DFT results

## Ti3Fe4As4 (titanium iron arsenide) (Pm, #6)
r2SCAN meta-GGA results
NN Fe–As separation: 2.37 Å
NN Ti–As separation: 2.54 Å